* α-cristobalite-like carbon dioxide (001) surface, 7.1 Å film: PBE ionization potential 9.17 eV
* Cd5ZnSeTe5 (space group P3m1), Br substituting for Te (site 4 of 5), 1 in 15: PBEsol substitution energy 0.28 eV
* trigonal Ta2VC3 (10-10) surface (space group P-3m1, No. 164), 8.1 Å film: MACE-MPA-0 (machine-learned potential) surface energy 2.74 J/m²
* rhombohedral HfZr2Se6 (space group R-3, No. 148), 2D sheet, 1 layer: LDA (remark: doubtful: it includes the strain energy of another functional's geometry) formation energy -1.32 eV per atom
* Sn2SSe, sheet: PBE electron affinity 3.21 eV
* Ga2TeSe (space group R3m), sheet, 3 layers: HSE06@PBE (remark: doubtful) electron affinity 3.54 eV
* rhombohedral ordered InP0.5Sb0.5 (11-20) surface (space group R3m, No. 160), 8.9 Å film: PET-OMAD-S (machine-learned potential) surface energy 0.44 J/m²
* α-ThSi2-type strontium disilicide (110) surface, 14.0 Å film: PBEsol+D3(BJ) (remark: doubtful: it includes the strain energy of another functional's geometry) surface energy 1.13 J/m²